Calculated properties

TiTa$_4$ in Fmmm; GGA-PBEsol; ρ: 14.68 g cm⁻³; average distance from each atom to its closest neighbor: 2.819 Å; length of lattice vector a: 3.279 Å; b: 4.605 Å; unit-cell edge length c: 23.11 Å; mean radius of the first coordination shell around the tantalum site: 2.951 Å
Ta$_4$Ir$_5$P$_5$ in I$\bar{4}$; HSE; ρ: 12.36 g cm⁻³; average distance from each atom to its closest neighbor: 2.477 Å; length of lattice vector a: 9.170 Å; unit-cell edge length c: 5.879 Å; mean radius of the first coordination shell around the phosphorus site: 2.733 Å
Pu$_2$InSi in P4/mmm; GGA-PBEsol (remark: not the ground state); ρ: 12.03 g cm⁻³; average distance from each atom to its closest neighbor: 3.120 Å; length of lattice vector a: 4.412 Å; unit-cell edge length c: 4.476 Å; average of the 12 shortest interatomic distances from the Si site: 3.135 Å
TiWCo$_5$IrAl$_4$ in Pmmm; GGA-PBEsol; ρ: 9.178 g cm⁻³; average distance from each atom to its closest neighbor: 2.476 Å; length of lattice vector a: 2.875 Å; b: 4.230 Å; unit-cell edge length c: 12.30 Å; average of the 14 shortest interatomic distances from the Ir site: 2.741 Å
In$_3$Ga$_2$SbAs$_4$ in Cm; r²SCAN; ρ: 5.512 g cm⁻³; average distance from each atom to its closest neighbor: 2.541 Å; length of lattice vector a: 14.15 Å; b: 4.250 Å; unit-cell edge length c: 10.43 Å; lattice parameter β (conventional cell): 119.6 °
Cu$_2$ZnSnS$_4$ in Ama2; r²SCAN; ρ: 4.564 g cm⁻³; average distance from each atom to its closest neighbor: 2.302 Å; length of lattice vector a: 7.681 Å; b: 7.719 Å; unit-cell edge length c: 10.79 Å; vs experiment: Cu2ZnSnS4 (kesterite, I-4): density = 4.564 g/cm³ (300 K, X-ray)
NbCo6Cu5 in Cmmm; GGA-PBEsol; ρ: 9.370 g cm⁻³; average distance from each atom to its closest neighbor: 2.474 Å; length of lattice vector a: 3.555 Å; b: 10.67 Å; unit-cell edge length c: 7.139 Å; mean radius of the first coordination shell around the copper site: 2.586 Å
Ir$_4$CuAl$_3$ in Pmmm; r²SCAN; ρ: 14.31 g cm⁻³; average distance from each atom to its closest neighbor: 2.561 Å; length of lattice vector a: 2.984 Å; b: 4.213 Å; unit-cell edge length c: 8.435 Å; average of the 12 shortest interatomic distances from the Ir site: 2.712 Å
A15 Ti$_3$Ir, +0.75% [110] uniaxial strain; r²SCAN; ρ: 8.938 g cm⁻³; average distance from each atom to its closest neighbor: 2.544 Å; shortest Ir nearest-neighbour distance: 2.675 Å; longest center-to-vertex distance in the Ir coordination polyhedron: 2.867 Å; average lateral strain: -0.322 %
PbSi$_3$ in P$\bar{4}$m2; r²SCAN; ρ: 4.981 g cm⁻³; average distance from each atom to its closest neighbor: 2.458 Å; length of lattice vector a: 4.068 Å; unit-cell edge length c: 5.871 Å; average of the 4 shortest interatomic distances from the Pb site: 2.622 Å
SnTe in Pnma; r²SCAN; ρ: 6.198 g cm⁻³; average distance from each atom to its closest neighbor: 2.976 Å; length of lattice vector a: 8.999 Å; b: 4.429 Å; unit-cell edge length c: 6.622 Å; smallest separation between any tin atom and another atom: 2.976 Å; vs experiment: SnTe (cubic, Fm-3m): density = 6.45 g/cm³
C2H6Zn in P21/c; HSE06+D3; ρ: 1.764 g cm⁻³; average distance from each atom to its closest neighbor: 1.187 Å; length of lattice vector a: 7.268 Å; b: 7.168 Å; unit-cell edge length c: 8.053 Å; lattice parameter β (conventional cell): 121.0 °
Cu$_2$Au$_2$Sn in P3m1; r²SCAN; ρ: 12.34 g cm⁻³; average distance from each atom to its closest neighbor: 2.609 Å; length of lattice vector a: 4.324 Å; unit-cell edge length c: 5.314 Å; mean radius of the first coordination shell around the copper site: 2.651 Å
MoO$_3$ in P6/mmm; r²SCAN; ρ: 5.629 g cm⁻³; average distance from each atom to its closest neighbor: 1.983 Å; length of lattice vector a: 3.611 Å; unit-cell edge length c: 3.760 Å; average of the 8 shortest interatomic distances from the Mo site: 2.034 Å; vs experiment: MoO3 (orthorhombic, Pnma): density = 4.71 g/cm³
Ni in Fm-3m, +1% biaxial strain in the (110) plane; GGA-PBEsol; ρ: 9.279 g cm⁻³; average distance from each atom to its closest neighbor: 2.431 Å; shortest Ni nearest-neighbour distance: 2.431 Å; longest center-to-vertex distance in the Ni coordination polyhedron: 2.472 Å; strain perpendicular to the (110) plane: -0.682 %; vs experiment: unstrained Ni (Fm-3m): density = 8.91 g/cm³ (300 K, bulk)
BAl$_4$P$_4$As in I$\bar{4}$; r²SCAN; ρ: 2.800 g cm⁻³; average distance from each atom to its closest neighbor: 2.204 Å; length of lattice vector a: 8.399 Å; unit-cell edge length c: 5.339 Å; average of the 4 shortest interatomic distances from the B site: 2.027 Å